Computed values

We ran r2SCAN on LaPdCuSn2 (space group P21/m) and found that its lattice constant a is 4.551 Å, its lattice parameter b is 4.507 Å, its lattice parameter c is 10.79 Å, its D_calc is 8.201 g/cm³, its average nearest-neighbour interatomic distance is 2.749 Å and its β (conventional cell) is 91.09 °. We ran r²SCAN+D3(BJ) on Te incorporated on the Se sublattice (TeSe) (site 4 of 7) in TaW3SSe7 (space group Cm) (x_Te = 14.3%) and found that its lattice constant a is 26.71 Å, its lattice parameter b is 3.348 Å, its lattice parameter c is 5.805 Å, its ⟨d_NN⟩ (dopant site, 3-fold coordination) is 2.710 Å and its volumetric strain based on volume per atom is 2.902 %. We ran HSE06 on Cu substituting for Ge in thortveitite-type Sc2Ge2O7 (space group C2/m) (16.7% Cu) and found that its lattice constant a is 6.416 Å, its lattice parameter b is 8.801 Å, its lattice parameter c is 4.963 Å, its ⟨d_NN⟩ (dopant site, 4-fold coordination) is 1.842 Å and its volumetric strain based on volume per atom is 0.283 %. When Sb incorporated on the Pb sublattice (SbPb) (site 2 of 7) in Pb7SnSe3Te5 (space group P1) (substitution level 1/14) is calculated with r2SCAN, the lattice constant a is 4.527 Å, the lattice parameter b is 7.846 Å, the lattice parameter c is 15.48 Å, the ⟨d_NN⟩ (dopant site, 6-fold coordination) is 3.105 Å and the volumetric strain based on volume per atom is -0.010 %.